We ran DFT (r2SCAN) on the (110) surface of Mn3Ir5 [Cmmm] and found that its surface energy is 2.6 J/m². When Ga27As25N2 [No. 1] is calculated with DFT (r2SCAN), the shear modulus is 49 GPa and the Young's modulus is 121 GPa. We ran DFT (r2SCAN) on YRh2Si [No. 225] and found that its density is 8.35 g/cm³, its energy above competing phases is 364 meV/atom, its cohesive energy is 5.65 eV/atom and its states at Fermi level is 0.50 per eV per atom. When ferroelectric lithium metaniobate [No. 161] (temperature: 300) is calculated with Boltzmann equation in the hybrid HSE06, the mean lattice thermal conductivity at 300 K by the Boltzmann equation in HSE06 is 4.03 W/(m K), the lattice thermal conductivity in its worst direction at 300 K by the Boltzmann equation in HSE06 is 3.57 W/(m K), the ratio of the best direction's lattice thermal conductivity to the worst's at 300 K by the Boltzmann equation in HSE06 is 1.39, the mean width of the phonons, as a share of their frequency, at 300 K by the Boltzmann equation in HSE06 is 3.51 % and the share of the lattice thermal conductivity that is tunnelling between modes at 300 K by the Boltzmann equation in HSE06 is 12.15 %. As measured, it has a thermal conductivity of 4.2 W/(m K) (trigonal, 298 K).